## amorphous form of InGaZnO4, O atom (bonded to 4 In; 2.89 Å from the defect) at an O vacancy holding one H (charge +1; as H on metal; the missing O was bonded to 1 In, 1 Ga and 1 Zn; nearest metals In at 1.9 Å, Ga at 2.3 Å, Zn at 2.4 Å, In at 2.8 Å and In at 3.4 Å)
HSE06 on r2SCAN geometries results
remark: such values missed their lab check; a learned potential made the glass
oxygen-17 quadrupolar coupling C_Q: 3.71 MHz